Fe2O(BO3) warwickite (space group P2_1/c) / the RPA on the spins' coupling (on r²SCAN+U's orbitals) / E_AFM − E_FM (RPA) -46 meV per magnetic atom
monoclinic BiMo2O7(O3) (space group P2_1/m) / RPA, on the try's structure (remark: too small to rank the orders) / E_AFM − E_FM (RPA) 0.0 meV per magnetic atom
rhombohedral SrBiFeTiO6 (space group R3) / the RPA on the spins' coupling (on r²SCAN+U's orbitals) / E_AFM − E_FM (RPA) -10 meV per magnetic atom
Ni2V4O9 (space group Cc) / the RPA on the spins' coupling (on r²SCAN+U's orbitals) / E_AFM − E_FM (RPA) -41 meV per magnetic atom